InTaOBr4 (C2) by rVV10 → cell volume per atom 27.2 Å³/atom
monoclinic C₂SSe₃Ta₄ (Pm, No. 6) by r²SCAN → density of states within about 0.4 eV of the Fermi energy 0.215 states/eV per atom